Ti at the Ta position (TiTa) in ferroelectric TaLiO3 was studied in r2SCAN (remark: this charge state isn't settled), where its local magnetic moment on the Ti atom in charge state +2, within its PAW sphere equals -0.03 μB and its local magnetic moment on the Ti atom in charge state -2, within its PAW sphere equals 0.68 μB.
Within r2SCAN, an interstitial Ti atom (Ti_i) in GaP (gallium phosphide) (remark: the spin is unsure; a lower state may be missing) is found to have a local magnetic moment on the Ti atom in charge state +2, within its PAW sphere of 1.36 μB, a local magnetic moment on the Ti atom in charge state +1, within its PAW sphere of 1.73 μB, a local magnetic moment on the Ti atom in charge state 0, within its PAW sphere of 1.27 μB and a local magnetic moment on the Ti atom in charge state -1, within its PAW sphere of 0.71 μB.